With ωB97X-D3(BJ), we obtain for the transition state of the gas-phase silylation Ru(C2H5)Cp(CO)2 + SiH2Cl2 → Ru(SiHCl2)Cp(CO)2 + C2H6 (via the spin-singlet route) an imaginary frequency magnitude of 39 cm-1, a r_Ru–H (extra reactant–reactant bond) of 1.58 Å, a bond order (Mayer) of the additional Ru···H bonding interaction between the reactants of 0.57, a r_C–Si (extra reactant–reactant bond) of 2.97 Å, a bond order (Mayer) of the additional C···Si bonding interaction between the reactants of 0.14 and a Hirshfeld charge of the first reactant fragment of 0.12 e.
Calculations on the gas-phase TS for protolytic formation of Ta(OH)2Br3 from Ta(OH)Br4 and H2O with release of HBr (via the spin-singlet route) with ωB97X-D3(BJ) yield an imaginary frequency magnitude of 498 cm-1 and a Hirshfeld charge of the first reactant fragment of 0.01 e.
With ωB97X-D3(BJ), we obtain for the transition state of the gas-phase abstraction Ga(CH3)3 + Br → Ga(CH2)(CH3)2 + HBr (doublet path) an imaginary frequency magnitude of 67 cm-1, a r_Ga–Br (extra reactant–reactant bond) of 3.03 Å, a bond order (Mayer) of the additional Ga···Br bonding interaction between the reactants of 0.15, a Hirshfeld charge of the first reactant fragment of -0.01 e and a net spin population on the first reactant fragment of 0.96.
Calculations on the gas-phase TS for protolytic formation of AlClF2 from Al(CH3)ClF and HF with release of CH4 (via the spin-singlet route) with ωB97X-D3(BJ) yield an imaginary frequency magnitude of 657 cm-1 and a Hirshfeld charge of the first reactant fragment of -0.05 e.
Calculations on the transition state of the gas-phase oxygen transfer RhH(CO)3 + N2O → RhH(O)(CO)3 + N2 (singlet path) with ωB97X-D3(BJ) yield an imaginary frequency magnitude of 653 cm-1 and a Hirshfeld charge of the first reactant fragment of 0.26 e.